Calculated properties

compound	functional	remark	result
P-4m2 InGaSb2(100) [zincblende (110)]/R-3m CaCN2(01-12)	r²SCAN+rVV10	-	work of separation per unit area 0.371 J/m²; minimum distance across the interface d_min 2.34 Å; interface dipole potential 0.986 eV
I4/mcm Ta2B(211)/Pnma TiSi(001)	r²SCAN+rVV10	-	work of separation per unit area 3.95 J/m²; minimum distance across the interface d_min 2.13 Å; Φ(Ta2B) − Φ(TiSi) 0.619 eV
R32 Ni3Se2(10-11)/I4/mmm Ba3In2O6(001)	r²SCAN+rVV10	-	minimum distance across the interface d_min 2.02 Å; interface dipole potential 1.73 eV
P-3m1 Ni2In3(10-10)/F-43m TiCoSb(110)	r²SCAN+rVV10	-	minimum distance across the interface d_min 2.37 Å; interface dipole potential 0.213 eV
P42/nmc HfO2(001) deposited on Fm-3m K2PtCl6(100)	r²SCAN+rVV10 with HSE06 band edges	-	valence band step from K2PtCl6 to HfO2 -0.835 eV; conduction band step from K2PtCl6 to HfO2 2.55 eV
Au(111) on CaO(110) (rock salt structure)	r²SCAN+rVV10	this method failed a lab check: a work of adhesion's change between two substrates	interface separation energy 1.29 J/m²; W_adh (upper limit 2 × metal surface energy) 1.29 J/m²; contact angle 86.7 deg
Fm-3m Xe(100) deposited on Ibam Ba2ZnAs2(010)	r²SCAN+rVV10 with HSE06 band edges	-	valence band step from Ba2ZnAs2 to Xe -5.32 eV; conduction band step from Ba2ZnAs2 to Xe 0.533 eV
a-PrYO3–4H-SiC interface	dielectric-dependent PBE0	a learned potential made the glass; 4f levels left out	theoretical gate dielectric bandgap 5.38 eV